First-principles data

| Formula | Space group | System | Functional | Remark | Result |
|---|---|---|---|---|---|
| BaCaBi | P4/nmm | - | r2SCAN | without LO-TO splitting | top optical phonon 191 cm⁻¹ |
| CClN | Pmmn | at 1.5 GPa | rVV10 | - | lowest optical phonon at the zone centre (negative if imaginary) 87.75 cm⁻¹ |
| Pt4Au3Sn | I4/mmm | - | r²SCAN+rVV10 | - | energy of formation -0.1 eV per atom |
| L12 Ni3Ge | - | in the unit cell of Mn3Ge | PET-OMat-S (machine-learned potential) | - | bulk modulus 133 GPa |